DFT results

We ran PBE0+D3(BJ) on InGaO3 (R3c) and found that its calculated max. energy gap near EF is 4.128 eV and its calculated energy separation between the highest filled and lowest empty states is 4.128 eV. As measured, InGaO3 (β-Ga2O3 type, C2/m) has a band gap of 3.3 eV (approximate).
We ran PBE0 on cobalt incorporated on the chromium sublattice (Co_Cr) in chromic fluoride (CrF3) (R-3c) (1 in 8) (remark: doubtful) and found that its calculated max. energy gap near EF is 2.543 eV.
When Sb substituting for Si (site 2 of 2) in GeSi3O8 (Cmmm) (1 in 6) is calculated with PBE, the calculated max. energy gap near EF is 2.043 eV and the calculated energy separation between the highest filled and lowest empty states is 0.000 eV.
We ran B3LYP on neutral yttrium on the lanthanum site (Y_La) in LaYAl2O6 (R32) (40-atom cell) and found that its calculated max. energy gap near EF is 6.788 eV and its calculated energy separation between the highest filled and lowest empty states is 6.788 eV.
We ran r²SCAN+D3(BJ) on potassium incorporated on the strontium sublattice (K_Sr) in strontium cerium oxide (SrCeO3) (P3m1) (1 in 6) and found that its calculated max. energy gap near EF is 2.143 eV and its calculated energy separation between the highest filled and lowest empty states is 0.000 eV.
We ran HSE06@PBE on boron incorporated on the silicon sublattice (B_Si) (site 3 of 4) in silicon(IV) oxide (SiO2) (P1) (1 in 16) and found that its calculated max. energy gap near EF is 5.732 eV, its calculated energy separation between the highest filled and lowest empty states is 1.615 eV, its net spin magnetization integrated over the cell is 1 μB and its maximum local spin moment is 0.236 μB. As measured, undoped SiO2 (quartz, P3121) has a band gap of 9.0 eV (approximate).
When lead incorporated on the barium sublattice (Pb_Ba) in orthorhombic perovskite barium metatitanate (1 in 8) is calculated with GLLB-SC, the calculated max. energy gap near EF is 3.999 eV and the calculated energy separation between the highest filled and lowest empty states is 3.999 eV. Experiment gives BaTiO3 (P4mm) a band gap of 3.3 eV (n-type).
When neutral interstitial oxygen (O_i) in Li2TaNbO6 (R3) (40-atom cell) is calculated with r²SCAN, the calculated max. energy gap near EF is 3.314 eV and the calculated energy separation between the highest filled and lowest empty states is 3.314 eV.